Calculated properties

1. Ta₄P₄TeSe₃ (space group C2): DFT (LDA) (remark: doubtful: it includes the strain energy of another functional's geometry) ΔH_mix relative to TaPSe (Immm) and TaPTe (Immm) 19.57 meV/atom